Calculated properties

compound & space group & case & method & remark & result \\
\hline
K4Na4Tl3InAl4F24(001) surface & P-42m & - & r2SCAN+rVV10 & from the mean of two faces 0.4 eV apart; about 0.9 eV less on a face of like energy & electron affinity (semilocal DFT) 1.39 eV; semilocal IP 5.76 eV \\
Cu4Mg8Al3SiSe16 & Cmm2 & - & r2SCANh & - & enthalpy of formation -1.06 eV per atom \\
ordered CsMo3Se1.5S1.5 & P-3 & - & r2SCAN+rVV10 & - & shear modulus G 21 GPa; elastic modulus (E) 52 GPa \\
LaTa8C8 & Cmmm & - & a learned potential, on a structure that the potential relaxed and DFT didn't & - & mean atomic volume of the structure optimised with a machine-learned potential and not with DFT 13.78 Å^3/atom; MLIP formation energy (MLIP-relaxed structure, no DFT relaxation) -0.547 eV per atom; energy relative to competing phases from a machine-learning potential, on a geometry optimized with the potential but not with DFT 146 meV per atom \\
LiCuO2 & R-3m & - & r2SCAN+U+rVV10 & - & enthalpy of formation -1.26 eV per atom \\
Mg11Ga18S36 & P1 & - & r2SCAN meta-GGA & - & self-trapped hole (STH) level above Ev 2.08 eV \\
Ti2Ir3Al(11-20) surface & P-3m1 & - & r2SCAN meta-GGA & - & WF 4.66 eV \\
Rb8PbBr7 & P-43m & - & r2SCAN+rVV10 & - & calculated density 3.70 g/cm3; decomposition energy (negative if stable) 19 meV per atom; E_coh 3.02 eV per atom \\
Sb20S3F54 & P1 & - & r2SCAN+rVV10 & - & volume per atom 16.3 Å^3/atom \\
Co8(HPO2Cl)(H2PO2)7Cl8·8H2O & P1 & - & r2SCAN+U+rVV10 & - & net magnetic moment μ 0.00 Bohr magnetons per atom \\
Ca2MgSeS2 & P3m1 & - & r2SCAN meta-GGA & - & volume per atom 22.1 Å^3/atom \\
CaCO3 & R3m & - & HSE06 hybrid DFT & - & calculated band gap Eg 6.15 eV \\
HgCo3Si4O11Cl2 & Cm & - & r2SCAN+U+rVV10 & - & enthalpy of formation -2.17 eV per atom \\
K27NaLi4Si32 & R3 & - & r2SCAN meta-GGA & - & calculated min. direct gap 1.98 eV \\
MgMoO4(010) surface & P-1 & - & r2SCAN+rVV10 & - & surface formation energy 0.66 J/m^2 \\
NiPtO3 & R-3 & (0001) surface, on: cation & r2SCAN+U & - & cation-site H2O adsorption energy -0.89 eV; cation-site NH3 adsorption energy -1.08 eV; cation-site adsorption energy of H2O relative to that of NH3 0.19 eV \\
Rb2KHgInTeS3 & P21/c & - & r2SCAN meta-GGA & - & shear modulus G 9 GPa; elastic modulus (E) 24 GPa \\
ordered Mg0.5Cd0.5S & I-42d & - & r2SCAN+rVV10 & - & net magnetic moment μ 0.00 Bohr magnetons per atom \\
Zr15WN16 & P-3m1 & - & r2SCAN meta-GGA & - & net magnetic moment μ 0.05 Bohr magnetons per atom \\
MgMn2Cr2Te5 & P63/mmc & - & r2SCAN meta-GGA & the magnetic order is undecided & maximum magnetic moment on an individual atom 4.36 μ_B; magnetisation μ0M 0.00 T; Fermi-level spin polarization magnitude 0.00 %; energy by which FM order is favored over the best competing order -42 meV per magnetic atom \\
Li3InSe2Cl2 & P-4m2 & - & r2SCAN+rVV10 & - & shear modulus G 12 GPa; elastic modulus (E) 33 GPa \\
Ba3Ta4O12 & P4/mmm & - & r2SCAN meta-GGA & - & enthalpy of formation -3.20 eV per atom \\
Ca7La4Ge6 & C2/m & - & r2SCAN meta-GGA & - & volume per atom 29.4 Å^3/atom \\
Pd3Pt3SnSi2 & P-6 & - & r2SCAN meta-GGA & - & calculated density 12.97 g/cm3; decomposition energy (negative if stable) 37 meV per atom; E_coh 5.32 eV per atom; density of states at the Fermi energy 0.17 per eV per atom \\